First-principles data

[PBEsol on HSE06 geometries] SiO2 on strain-relaxed Si0.25Ge0.75(001), Ge dangling bond (backed by two Si and one Ge) (charge 0; spin moment 1 μB; 0.9 Å into the Si0.25Ge0.75 from the interface; nearest its centre are Ge at 0.0 Å, Si at 2.4 Å and Si at 2.4 Å) in a stack (remark: atoms' shifts narrowly missed their lab check; one small model of the interface; the alloy is an ordered stand-in): defect-induced initial-state ΔEB(Ge 2p) for one atom at a distance of 0.0 Å from the defect center = 0.00 eV, defect-induced ΔEB(Si 2p) (initial state, averaged over 2 atoms 2.4 Å from the defect center) = 0.00 eV, defect-induced initial-state ΔEB(Ge 2p) for one atom at a distance of 2.5 Å from the defect center = -0.01 eV, defect-induced initial-state ΔEB(O 1s) for one atom at a distance of 3.2 Å from the defect center = -0.01 eV, defect-induced ΔEB(O 1s) (initial state, averaged over 2 atoms 3.3 Å from the defect center) = 0.00 eV, defect-induced initial-state ΔEB(O 1s) for one atom at a distance of 3.6 Å from the defect center = -0.01 eV
[PBEsol on HSE06 geometries] GeO2/Ge(001) stack, Ge dangling bond (backed by three O) (charge +1; 4.4 Å into the amorphous GeO2 from the interface; nearest its centre are Ge at 0.0 Å, O at 1.7 Å and O at 1.7 Å) in a stack (remark: atoms' shifts narrowly missed their lab check; one small model of the interface; atoms move off their sites): defect-induced initial-state ΔEB(Ge 2p) for one atom at a distance of 0.0 Å from the defect center = 1.68 eV, mean initial-state O 1s core-electron binding energy shift (ΔCEBE) induced by the defect on 2 atoms lying 1.7 Å from its centre, the lower in value of 2 classes at that radius = 1.02 eV, defect-induced ΔEB(O 1s) (initial state, one atom 1.7 Å from the defect center, higher of 2 distinct values there) = 1.08 eV, defect-induced initial-state ΔEB(O 1s) for one atom at a distance of 1.9 Å from the defect center = 2.45 eV, defect-induced initial-state ΔEB(O 1s) for one atom at a distance of 3.1 Å from the defect center = 0.86 eV, initial-state Ge 2p core-level shift (CLS) in binding energy due to the defect for a single atom at 3.2 Å from its centre (lower in value of 2 inequivalent sites there) = 0.64 eV